r2SCAN run on Sc8P3OS4 [R-3m] finished: real permittivity ε′ at 633 nm = 0.84, imaginary part of the relative permittivity at 633 nm = 2.9
r2SCAN run on orthorhombic Ti2Zn5Sn [No. 55] finished: real permittivity ε′ at 633 nm = 5.6, imaginary part of the relative permittivity at 633 nm = 20
r2SCAN run on trigonal Sc3SnCN [No. 164] finished: imaginary part of the dielectric constant due to interband transitions at 3 eV = 9.7, imaginary part of the dielectric constant due to interband transitions at 5 eV = 7.1
r2SCAN run on orthorhombic TaPtB [No. 63] finished: average QTAIM atomic volume of Ta = 11.7 Å3, average QTAIM atomic volume of Pt = 17.6 Å3, average QTAIM atomic volume of B = 8.5 Å3